Computed values

r2SCAN meta-GGA predicts that rhombohedral Pb2Cd2S3Se [R-3m] (+3.6% shear strain between [1-100] and [0001]) has an energy relative to the unstrained structure of 3.334 meV/atom and a τ_shear of 1.237 GPa. vdW-DF3-opt2 predicts that rhombohedral CaHOF [R3m] (+1.6% biaxial strain in the (0001) plane) has an energy relative to the unstrained structure of 2.538 meV/atom and an average of the two in-plane principal stresses (tension taken as positive) of 1.949 GPa. PET-OMat-S (machine-learned potential) gives Sc2S3 [C2/m] (-0.75% uniaxial strain along [010]) an energy relative to the unstrained structure of 0.379 meV/atom and a uniaxial stress σ (positive in tension) of -0.770 GPa. rigid-ion Morse (force field) predicts that monoclinic Sr3Ca3GeO8 [C2/m] (-3% biaxial strain in the (001) plane) has an energy relative to the unstrained structure of 21.15 meV/atom and an average of the two in-plane principal stresses (tension taken as positive) of -7.903 GPa. DFT-LDA predicts that rhombohedral MgCdZn2S4 [R3m] (-1.2% uniaxial strain along [11-20]) has an energy relative to the unstrained structure of 0.622 meV/atom and a uniaxial stress σ (positive in tension) of -0.803 GPa. vdW-DF-C09 gives tetragonal ScGaAlN3 [I4mm] (-0.8% uniaxial strain along [001]) an energy relative to the unstrained structure of 0.588 meV/atom and a uniaxial stress σ (positive in tension) of -2.387 GPa. DFT (PBEsol) gives InGaAsSb [Pmm2] (-4.5% uniaxial strain along [100], other dimensions held) an energy relative to the unstrained structure of 17.07 meV/atom and a uniaxial stress σ (positive in tension) of -4.359 GPa. r2SCAN meta-GGA gives trigonal Zn4SSe3 [P3m1] (-0.5% biaxial strain in the (0001) plane) an energy relative to the unstrained structure of 0.478 meV/atom and an average of the two in-plane principal stresses (tension taken as positive) of -0.705 GPa. DFT (PBEsol) predicts that hexagonal LiO [P63/mmc] (-1% biaxial strain in the (11-20) plane) has an energy relative to the unstrained structure of 0.893 meV/atom and an average of the two in-plane principal stresses (tension taken as positive) of -1.828 GPa. r2SCAN meta-GGA gives FrKI2 [R-3m] (-1.5% biaxial strain in the (0001) plane) an energy relative to the unstrained structure of 0.927 meV/atom and an average of the two in-plane principal stresses (tension taken as positive) of -0.187 GPa. rMS-RPBEl predicts that monoclinic LaAuSe2 [C2/m] (-3% biaxial strain in the (001) plane) has an energy relative to the unstrained structure of 9.041 meV/atom and an average of the two in-plane principal stresses (tension taken as positive) of -1.498 GPa. PET-OMat-S (machine-learned potential) predicts that RbNaTeCl6 [P312] (-2.4% uniaxial strain along [1-100]) has an energy relative to the unstrained structure of 0.602 meV/atom and a uniaxial stress σ (positive in tension) of -0.234 GPa. rev-vdW-DF2 predicts that trigonal YScAlN3 [P3m1] (+2.4% uniaxial strain along [1-100], other dimensions held) has an energy relative to the unstrained structure of 6.880 meV/atom and a uniaxial stress σ (positive in tension) of 8.058 GPa. DFT (PBEsol) predicts that BaSrSe2O6 [R-3] (+1% uniaxial strain along [1-100]) has an energy relative to the unstrained structure of 0.354 meV/atom and a uniaxial stress σ (positive in tension) of 0.652 GPa. r2SCAN meta-GGA gives trigonal Ba3SrTa2O9 [P-3m1] (+2.4% biaxial strain in the (10-10) plane) an energy relative to the unstrained structure of 9.846 meV/atom and an average of the two in-plane principal stresses (tension taken as positive) of 4.047 GPa. r2SCAN meta-GGA predicts that Zr2N2O [I4/mmm] (+1.6% biaxial strain in the (001) plane, other dimensions held) has an energy relative to the unstrained structure of 8.545 meV/atom and an average of the two in-plane principal stresses (tension taken as positive) of 4.923 GPa. HISS predicts that monoclinic PbCdSn2Se4 [P2/m] (+1.6% biaxial strain in the (001) plane) (remark: doubtful: the cells may be in different spin or electronic states, so their differences needn't come from the stated change) has an energy relative to the unstrained structure of 1.544 meV/atom and an average of the two in-plane principal stresses (tension taken as positive) of 0.666 GPa. DFT (PBEsol) gives CsCl-type FeV (-3% biaxial strain in the (001) plane, other dimensions held) (remark: doubtful) an energy relative to the unstrained structure of 35.16 meV/atom. GFN1-xTB (tight binding) predicts that hexagonal GeSiC2 [P-6m2] (+0.5% uniaxial strain along [1-100]) (remark: doubtful: it relaxed to a cell whose proportions differ from the given one's by over 8%) has an energy relative to the unstrained structure of 0.432 meV/atom and a uniaxial stress σ (positive in tension) of 1.519 GPa. r2SCAN meta-GGA gives tetragonal BaPt2As [I-42d] (-2% uniaxial strain along [110]) an energy relative to the unstrained structure of 1.209 meV/atom and a uniaxial stress σ (positive in tension) of -0.698 GPa. SevenNet-l3i5 (machine-learned potential) predicts that tetragonal Pt5GaP [P4/mmm] (-4.5% uniaxial strain along [110]) has an energy relative to the unstrained structure of 23.50 meV/atom and a uniaxial stress σ (positive in tension) of -12.03 GPa. DFT (PBEsol) gives orthorhombic V2MoO8 [Cmm2] (-1% uniaxial strain along [001]) an energy relative to the unstrained structure of 0.194 meV/atom and a uniaxial stress σ (positive in tension) of -0.501 GPa. PET-OMat-S (machine-learned potential) gives VP4 [C2/c] (-2.4% biaxial strain in the (100) plane) an energy relative to the unstrained structure of 10.95 meV/atom and an average of the two in-plane principal stresses (tension taken as positive) of -5.026 GPa. DFT (PBEsol) predicts that monoclinic MgWS4 [P2/c] (-4.5% biaxial strain in the (100) plane) has an energy relative to the unstrained structure of 25.59 meV/atom and an average of the two in-plane principal stresses (tension taken as positive) of -4.584 GPa.